Calculated properties

Task: estimate the r²SCAN on r²SCAN+rVV10 geometries result for a free-standing (101) film of 8 cation layers cut from polar orthorhombic (Pca21) HfO2 (polar axis c, bare) (remark: not checked against measurements; it may have no barrier to the lower form; only metastable).
Answer: vacuum-level shift on going from the negatively to the positively polarised face -2.64 eV

Q: What does r²SCAN give for a Ga atom (bonded to 4 O; 3.86 Å from the defect) at an O vacancy (charge +2; the missing O was bonded to 1 In, 1 Ga and 1 Zn; nearest metals Ga at 1.8 Å, Zn at 1.8 Å, In at 2.2 Å, Zn at 2.8 Å and Zn at 3.3 Å) in amorphous InGaZnO4 of low density (5.53 g/cm³) (remark: such values missed their lab check; a learned potential made the glass)?
A: The ⁷¹Ga C_Q is 20.2 MHz and the asymmetry parameter η of the electric field gradient tensor is 0.77.